DFT results

Compound  Symmetry  System  Method  Remark  Result
aqueous cleavage of the Si-O bond of SiF2-O in the ring SiF2O(SiH2O)3 (a cluster model of SiO2) by acid hydrolysis with H3O⁺  -  3 additional explicit H₂O, etchant at 1 mol L⁻¹, associative reaction path  r²SCAN-D4/SMD//B3LYP-D4  this method missed its lab check; in ωB97M-V/SMD it lies below a neighboring minimum, so is no barrier from that side; probably too high, as the hydronium must stay beside the bond  ΔG_TS4 relative to the sum of the isolated reactants (Si-O scission, T = 25 °C) 73.0 kJ/mol
SiH3 + CH2 dissociation channel of the isolated CH2SiH3 molecule  -  parent molecule: silylmethyl radical  CCSD(T)//ωB97X-D3(BJ)  not checked against measurements  energy required to break the bond at T = 0 K 4.13 eV
second transition state in the aqueous cleavage of the Hf-O bond of Hf(OH)3-OZr(OH)3 (a cluster model of doped or mixed HfO2) by HF with H3O⁺  -  3 further explicit waters, etchant at 1 mol/L, its parts already together, a path on which the metal first binds the new group; at this point: 2 H transfers  B3LYP-D4/C-PCM  -  Hf-O bond distance (bond to the leaving group) 2.079 Å; magnitude of the unstable-mode frequency 374 cm-1
gas-phase ion-pair formation e⁻ + Co(iPr-amd) → Co⁻ + iPr-amd⁺ (rearranged) + e⁻  -  iPr-amd: N,N'-diisopropylacetamidinato  ωB97M-V//ωB97X-D3(BJ)  not checked against measurements  thermodynamic threshold (T = 0 K) 7.78 eV
a-InGaZnO4 (cooling rate 3 K/ps)  -  Ga atom (bonded to 4 O; 3.46 Å from the defect) at an O vacancy (charge +2; the missing O was bonded to 2 In and 1 Zn; nearest metals In at 2.2 Å, Zn at 2.5 Å, Ga at 2.9 Å, In at 3.4 Å and Zn at 3.5 Å)  r²SCAN  not checked against measurements; a learned potential made the glass; without the cell's charged background, about 0.2 eV higher per unit of positive charge; with the core hole its sign may differ  initial-state contribution to the Ga 1s binding energy shift from the average over Ga atoms in the defect-free film 0.17 eV; defect-induced initial-state shift in the Ga 1s binding energy of the same atom 0.16 eV
methylated amorphous SiO2 as a model for SiOCH, with 2.8 Si–CH3 nm⁻² and 1.4 OH nm⁻²  -  reaction [C5H9O2]* + Ru(tmm)(CO)3 → [C5H9O2]Ru(tmm)(CO)2* + CO (Ru(tmm)(CO)3 = tricarbonyl(trimethylenemethane)ruthenium) at a full inhibitor layer of pivalic acid (bound by tBuCOOH + OH* → C5H9O2* + H2O; 0.7 per nm²), surface cell area 1.45 nm², p = 10 Pa  transition-state theory on rev-vdW-DF2//r²SCAN+rVV10  not checked against measurements; an unconfirmed saddle; one patch of a glass that a learned potential made; the slab may have a lower form; with estimated vibrations  log10(net TOF / s⁻¹) at 150 °C, without competing reactions -21.8; log10(net TOF / s⁻¹) at 250 °C, without competing reactions -17.7; log10(net TOF / s⁻¹) at 350 °C, without competing reactions -15.0
interstitial B at the Σ7 (321)[-111] symmetric tilt grain boundary in CsCl-type RuAl  -  1.0 solute atoms/nm²  r²SCAN  -  shortest B–Al interatomic distance 2.14 Å; shortest B–Ru interatomic distance 2.14 Å; q_Bader(B solute) -0.90 e; Δδn (normal expansion, relative to clean GB) 0.08 Å
(Mg, Ta) co-doped SrTiO3 perovskite (1 Mg and 2 Ta on Ti sites per 4 f.u.)  -  most stable configuration found, cell and ions fully relaxed, P-1 symmetry  r²SCAN+rVV10  not checked against measurements; its symmetry isn't settled  normalised weight w_O at the valence band edge 0.97; titanium character of the conduction-band-edge states 0.66; tantalum character of the conduction-band-edge states 0.29
amorphous In-Ga-O with In:Ga = 1:1  -  O atom (of a hydroxyl; neighbours In at 2.07 Å (which has 4 O), In at 2.18 Å (5 O); H at 0.981 Å; 0.98 Å from the defect) at interstitial H (charge +1; as a hydroxyl; nearest metals In at 2.6 Å, In at 2.7 Å, Ga at 2.8 Å, In at 2.8 Å and Ga at 2.9 Å)  r²SCAN ΔSCF  a learned potential made the glass; without the cell's charged background, about 0.2 eV higher per unit of positive charge  oxygen 1s core-level binding energy minus its mean value in the film without defects 1.30 eV
Mo  Im-3m  F trapped at a vacancy, vacancies in thermal equilibrium, F2 partial pressure of 1 bar, neglecting compound formation  PBEsol on rescaled r²SCAN geometries  not checked against measurements  log₁₀ solubility of F (F/host atomic ratio) at 100 °C -19.6; log₁₀ solubility of F (F/host atomic ratio) at 400 °C -12.2; log₁₀ solubility of F (F/host atomic ratio) at 800 °C -8.7
Zr(NEtMe)4 adsorbed on amorphous Al2O3 with 7.2 F per nm²  -  undissociated, 0.45 molecules/nm²  r²SCAN+rVV10  one small patch, and a learned potential made the glass; the surface is metastable, as it has a lower form  shortest Zr(adsorbate)-O(surface) bond length 2.68 Å; shortest Zr(adsorbate)-F(surface) bond length 2.55 Å; shortest N(adsorbate)-Al(surface) bond length 1.94 Å; largest change in zirconium-nitrogen bond length on adsorption 0.210 Å; largest change in carbon-nitrogen bond length on adsorption 0.048 Å; largest change in carbon-hydrogen bond length on adsorption -0.014 Å
4H-SiC  P63mc  interstitial Si, net spin 0 μB at charge +4 and 1 μB at charge +3, in a metastable form at charge +3  DD-r²SCAN  one charge is never the lowest (negative U); an unsure charge correction  generalized coordinate change ΔQ, charge states +4/+3 0.72 amu^½ Å; largest atomic displacement between the +4 and +3 charge states 0.07 Å
gaseous Mo(NH2)  -  name: amidomolybdenum  ωB97X-D3(BJ)  a structure keeps a stray imaginary mode  zero-point vibrational energy (ZPVE) 0.621 eV
CH2C(CH2)NCHC* decomposition to CH2C(CH2)N* + CHC* on an Ni-terminated δ-Ni2Si(100) slab with axes labelled so that b < a < c  -  -  optB88-vdW//rev-vdW-DF2  the same calculation in rev-vdW-DF2 missed its lab check; the surface itself rearranges  transition-state energy relative to the adsorbed reactant 1.34 eV
Si0.5Ge0.5(100)-(2×1), with one H on each dimer atom  -  etch step (*Ge)(*GeH)(*Si)SiH + HF(g) + HF(g) → (*Ge)(*GeH)(*Si)SiF + HF(g) + H2(g) (HF replacing H, with a second HF as the proton's relay), at a site where one Si atom starts bonded to H at 1.49, Si at 2.36, Ge at 2.40, Ge at 2.45 Å, 1.22 nm² cell  HSE06-D3(BJ)//r²SCAN+rVV10  not checked against measurements; one random arrangement of the alloy  pre-reaction coadsorption energy of both molecules, negative when bound -0.48 eV; E_rxn, isolated reactants to isolated products -0.86 eV; ΔE_rxn (separated reactants → adsorbed products, before desorption) -1.25 eV; total desorption energy of both volatile products 0.39 eV
Ba-substituted polar orthorhombic ZrO2 with Ba on 3.12% of cation sites and 1.56% of the O sites vacant to compensate it  -  (001) film, equibiaxial strain +1%, one SQS realization (Zr31BaO63), lowest unconstrained path found for polarization switching in 32 f.u.  LDA  not checked against measurements  switching barrier Eb 36.1 meV per formula unit
an N dangling bond (backed by two Si) near the interface of Si3N4 on Si(001)  -  4.1 Å into the amorphous Si3N4 from interface 2  HSE06  one site in one model; shallow levels aren't counted  most stable charge state over the full Si bandgap -1 e
amorphous WO3 with 4.1 OH per nm² (a model of tungsten's native oxide)  -  H2 adsorbed on a full inhibitor layer of (dimethylamino)trimethylsilane (bound by SiMe3(NMe2) + H* → SiC3H9* + C2H7N; 2.7 per nm²), 1.46 nm² cell  r²SCAN+rVV10  this method missed its lab check on layers' densities and losses; one patch of a glass that a learned potential made  molecular ΔE_ads (negative for binding) -0.07 eV
gaseous SiF2(NEtMe)⁺  -  singlet, cation of: (ethylmethylamido)difluorosilicon  ωB97X-D3(BJ)  -  Si–F interatomic distance (central atom to ligand) 1.542 Å; interatomic distance d(Si-N) 1.614 Å; F–Si–F angle 115 degrees; angle subtended at Si by F and N 123 degrees
the reaction Sc(Me-amd)Cp2* → Sc(CH3NC(CH3)NCH2)Cp2* + H* on Al/Sc-terminated Al3Sc(111)  -  Me-amd: N,N'-dimethylacetamidinate  optB88-vdW//rev-vdW-DF2  the same calculation in rev-vdW-DF2 missed its lab check  transition-state energy relative to the adsorbed reactant 1.22 eV; energy of the activated complex relative to the reactant in the gas phase -0.10 eV
fluorinated rutile SnO2(110) (9.3 F/nm²)  -  ligand transfer F* + AlCl(CH3)2 → CH3* + AlFCl(CH3), which hands CH3 to a top Sn atom (originally bonded to 5 O and 1 F), simulation cell with a 1.29 nm² cross-section parallel to the surface  r²SCAN+rVV10  not checked against measurements; other bonds change too; sensitive to the slab's thickness  E_rxn, isolated reactants to isolated products -1.45 eV; ΔE_rxn (separated reactants → adsorbed products, before desorption) -1.90 eV; E_des(product) 0.45 eV
Y_Hf–V_O pair at the 180° domain wall lying in the (100) plane of the polar o-phase (Pca2₁) of HfO2  -  same tetragonal distortion in both domains, no polar-layer offset, q = +1, complex at nonpolar parent coordinates (0.5, 0, 0.5) and (0.25, -0.25, 0.25), 3-coordinate O site, 51 Å² of DW per complex, DW motion without O leaving its cation tetrahedron  r²SCAN+rVV10  not checked against measurements; depends on the cell's width  DW migration barrier, defect-free, same wall area 0.308 eV
aqueous conversion of [Fe(NH3)5(H2O)]³⁺ (octahedral, doublet) to [Fe(NH3)5(H2O)]³⁺ (octahedral, sextet)  -  -  ωB97M-V/SMD//B3LYP-D4 with no outer waters  not checked against measurements  ΔG° at 25 °C -6.8 kJ/mol
YNiGa4  Cmcm  r²SCAN geometry, a < c < b setting  HSE06 + Boltzmann transport with a constant mean free path  not checked against measurements  orbital MR (B ⊥ I, Bλ = 100 T nm, three-axis average) 2.5 %; orbital MR (B ⊥ I, Bλ = 1000 T nm, three-axis average) 51 %; longitudinal orbital MR (three-axis average, field × mean free path = 100 T nm) 1.3 %; longitudinal orbital MR (three-axis average, field × mean free path = 1000 T nm) 20 %
AlCl3/Si(100)-p(2×2), clean surface with buckled dimers  -  undissociated, 0.85 molecules/nm²  RPBE-D3//r²SCAN+rVV10  the same calculation in r2SCAN+rVV10 missed its lab check; counts from the monomer, though the vapour can be largely dimers  energy of adsorption, negative when adsorption is favorable -1.84 eV
monoclinic HfO2  -  technetium atom occupying a hafnium lattice site, spin magnetic moments of 1 and 0 μB in charge states -2 and -3, respectively  HSE06  one charge is never the lowest (negative U); a lower electronic state was found; such energies were too low in their lab check  Franck-Condon photoionization energy for electron release from charge -3 1.82 eV
short-circuited Ti(0001)/wurtzite GaN(0001)/Ti(0001) capacitor  -  8 cation planes thick, hcp Ti strained to fit the film, single domain, at the interface that the polarization points away from  r²SCAN+rVV10  not checked against measurements; an electrode reconstructed; an interface reacted  areal number density of film N to electrode Ti contacts 50.5 per nm²; closest N(film)···Ti(electrode) contact 1.94 Å; interatomic distance averaged over N(film)···Ti(electrode) contacts 2.10 Å; areal number density of film Ga to electrode Ti contacts 37.5 per nm²; closest Ga(film)···Ti(electrode) contact 2.53 Å; interatomic distance averaged over Ga(film)···Ti(electrode) contacts 2.79 Å
isolated C⁰–Zn⁰ atom pair  -  lowest-energy state found, with respect to the isolated atoms  scalar-relativistic ωB97M-V  not checked against measurements  interatomic potential energy U(r) at r = 0.125 Å 8705.6 eV; interatomic potential energy U(r) at r = 0.15 Å 6294.8 eV; interatomic potential energy U(r) at r = 0.2 Å 3566.7 eV; interatomic potential energy U(r) at r = 0.25 Å 2202.2 eV; interatomic potential energy U(r) at r = 0.3 Å 1461.4 eV; interatomic potential energy U(r) at r = 0.35 Å 1023.2 eV
monoclinic ZrO2  P21/c  Sn migration by the interstitial mechanism, path: the lowest for long-range travel along one line, charge 0  HSE06  not checked against measurements  diffusion energy barrier 2.09 eV
reaction Pt(CH2)(CH3)2(Cp)* → Pt(CH3)2(Cp)* + CH2* on Si-terminated PtSi(011) (axes b < a < c)  -  -  optB88-vdW//rev-vdW-DF2  this method puts whole depositions too far uphill  reaction energy E_rxn, non-interacting separate adsorbates 0.18 eV
(211) twin boundary in rutile TiO2  -  -  r²SCAN  not checked against measurements; may depend on the cell's size  GB energy 0.652 J/m^2; V_exc/A -0.02 Å
monoclinic HfO2(001) on amorphous SiO2  -  O vacancy (charge -2; 1.8 Å into the monoclinic HfO2 from the interface; nearest its centre are Hf at 1.9 Å, Hf at 2.0 Å and Hf at 2.1 Å) in a stack  PBEsol on HSE06 geometries  atoms' shifts narrowly missed their lab check; one small model of the interface  defect-induced initial-state Hf 4f core-level shift for one atom 1.9 Å from the defect center -0.37 eV; defect-induced initial-state Hf 4f core-level shift for one atom 2.0 Å from the defect center -0.53 eV; defect-induced initial-state Hf 4f core-level shift for one atom 2.1 Å from the defect center -0.76 eV; defect-induced initial-state O 1s core-level shift for one atom 2.3 Å from the defect center -0.12 eV; defect-induced initial-state O 1s core-level shift for one atom 2.6 Å from the defect center -0.34 eV; defect-induced initial-state O 1s core-level shift for one atom 2.7 Å from the defect center 0.05 eV